First-principles data

| Formula | Symmetry | System | Method | Remark | Result |
|---|---|---|---|---|---|
| Al15GeC8O8 | R-3m, no. 166 | - | r2SCAN | - | a-axis lattice constant 6.147 angstrom; lattice parameter c 29.43 angstrom |
| NbZrTi2As2 | Cmcm, no. 63 | - | r2SCAN | - | formation energy -0.91 eV/atom |
| K2AgVCl6 | P-3m1 | neutral Ag-on-K antisite, 30-atom cell, from the pure elements | r2SCAN | doubtful: the reference from which the result counts may be unsound | E_form 3.03 eV |
| Zr10Ga2Cd3In | Fmm2, no. 42 | - | r2SCAN | - | density 7.258 g/cm^3; nearest-neighbor distance averaged over all atoms 2.857 angstrom; a-axis lattice constant 5.438 angstrom; cell parameter along the b axis 15.85 angstrom; lattice parameter c 15.97 angstrom; average distance between Cd and its 10 nearest neighbours 3.075 angstrom |
| ZrTaCoSi2 | I-4m2, no. 119 | Zn_Co, 1 in 5 | r2SCAN | - | density of states within about 0.4 eV of the Fermi energy 0.563 states/eV per atom; spin polarisation near the Fermi level -0.14 %; net μ_spin per cell 8.718 Bohr magnetons; maximum local spin moment 1.606 Bohr magnetons |
| BaSrFe2O6 | P4/mmm, no. 123 | v_Sr⁰, 40-atom cell | PBEsol | - | density of states within about 0.4 eV of the Fermi energy 0.345 states/eV per atom; spin polarisation near the Fermi level -18.76 %; maximum local spin moment 2.710 Bohr magnetons |
| SrFe2P2 | I4/mmm | - | HSE06 | - | density of states within about 0.2 eV of the Fermi energy 0.281 states/eV per atom |
| Cu2HgSiS4 | Pmn21, no. 31 | Au_Hg, 1 in 4 | MS0 | doubtful: it includes the strain energy of another functional's geometry | ΔE_sub 0.83 eV |
| ErMnO3 | Pnma | - | r2SCAN | doubtful: it includes the strain energy of another functional's geometry | formation energy -3.14 eV/atom |
| BaPbCa2SbBiS | I4mm, no. 107 | - | LDA | - | calculated band gap 0.32 eV |
| Ag2Cd4InGaSe8 | Amm2, no. 38 | - | PET-OMat-S (machine-learned potential) | - | bulk modulus B0 45 GPa |
| Pd2NiTe6(10-10) surface | P-31m, no. 162 | 11.9 Å film | PBEsol | - | work function φ 4.72 eV |